Calculated properties

1. clean surface of InGaZnO4 in the amorphous phase, surface Zn atom (bonded to 2 O, and to Ru of the adsorbate; 0.9 Å below the adsorbate-free surface's top heavy atom) beside intact adsorbed Ru(EtCp)2, coverage 0.86 per nm²: r²SCAN+rVV10 (remark: one small patch, and a learned potential made the glass; a bond of the surface opens) smallest bonded Zn–O distance 1.88 Å, distance from Zn to its farthest bonded O neighbor 1.91 Å, Zn–Ru bond length to the adsorbate 2.52 Å
2. gas-phase reaction Mo(cyclo[CH2CHCHCHCHCHCH])(CO)2 + HOSiH2OSiH2OH → MoH(cyclo[CH2CHCHCHCHCHCH])(OSiH2OSiH2OH)(CO)2, second reactant: a molecular model of a pair of neighbouring silanols; surface modeled: silica: ωB97M-V//ωB97X-D3(BJ) (remark: not checked against measurements; a species has a lower, rearranged form) ΔH_rxn at 298 K -92.8 kJ mol⁻¹, reaction free energy ΔG at 100 °C and 1 bar -17.0 kJ mol⁻¹, reaction free energy ΔG at 200 °C and 1 bar 4.3 kJ mol⁻¹, reaction free energy ΔG at 300 °C and 1 bar 25.6 kJ mol⁻¹, reaction free energy ΔG at 400 °C and 1 bar 46.9 kJ mol⁻¹
3. h-BN-like bulk GaN (layers kept flat) with 12.5% of the cations replaced by Ca and 4.17% of the N atoms removed for charge compensation, stress-free, one quasi-random Ga42Ca6N46 cell: PBEsol (remark: not checked against measurements) ΔE relative to wurtzite 319.7 meV per formula unit
4. bixbyite In2O3, Fe atom occupying an In lattice site (Fe_In), S6-symmetric In site, charge +2, 3 unpaired electrons, no free-carrier scattering, 1e20 defects/cm³: PBEsol (partly with r²SCAN force constants) + T-matrix and Boltzmann transport (remark: the same calculation in r2SCAN missed its lab check on dopants that give free carriers; the defect's scattering is probably a little low; leaves out scattering by the defect's spin or reorientation; the change in the bonds probably reaches beyond the atoms calculated) average phonon-defect scattering rate at 0.5 THz 0.043 ns⁻¹, average phonon-defect scattering rate at 1 THz 0.63 ns⁻¹, average phonon-defect scattering rate at 1.5 THz 2.9 ns⁻¹, average phonon-defect scattering rate at 2 THz 9.5 ns⁻¹, average phonon-defect scattering rate at 3 THz 70 ns⁻¹, average phonon-defect scattering rate at 4 THz 84 ns⁻¹
5. isolated system of one neutral ruthenium atom and one neutral platinum atom, lowest electronic state found, head-on collision, by centre-of-mass energy: scalar-relativistic ωB97M-V (remark: not checked against measurements; lacks spin-orbit coupling, which matters here) distance of closest approach r_0 at E = 1 eV 1.840 Å, distance of closest approach r_0 at E = 3 eV 1.768 Å, distance of closest approach r_0 at E = 10 eV 1.618 Å, distance of closest approach r_0 at E = 30 eV 1.424 Å, distance of closest approach r_0 at E = 100 eV 1.183 Å
6. cubic Ir (Fm-3m, #225), Pd solute atom at an Ir lattice site, coherent TB on (111),: r²SCAN (remark: not checked against measurements) ΔE_seg (site adjacent to the fault plane, nearest position, negative = segregation favored) -0.102 eV
7. C at the Σ11 symmetric tilt grain boundary of bcc Mo with boundary plane (332) and tilt axis [1-10], one solute atom per 0.93 nm²: RPBE (remark: only its sign in r2SCAN was checked against measurements) effect of solute on work of separation, per solute atom, Rice-Wang (positive = cohesion-enhancing, negative = embrittling), ground-state solute site on either fracture surface 0.59 eV
8. N loss from CHC(CH)N* to give CHCCH* and N* on the Si-terminated (111) facet of CoSi2 already carrying 16.1 Si adatoms per nm², 1.12 nm² cell: harmonic transition-state theory on RPBE//rev-vdW-DF2 (remark: the surface itself rearranges; the products may have a lower form, or attract) log10(k_rev/s⁻¹) at 300 °C, per site at unit coverages 2.0